{"formula": "InGaZnO4 (amorphous, low density, 5.53 g/cm³)", "case": "In atom (bonded to 6 O; to 5 O without the defect; 2.69 Å from the defect) at interstitial H (charge +1; as a hydroxyl; nearest metals Zn at 2.6 Å, In at 2.7 Å, In at 2.8 Å, Ga at 3.2 Å and Ga at 3.2 Å)", "xc": "DFT (r2SCAN)", "remark": "such values missed their lab check, which had only other elements; a learned potential made the glass; includes a lasting rearrangement of the glass", "quadrupole coupling C_Q of ¹¹⁵In [MHz]": -327, "field-gradient asymmetry η": 0.17}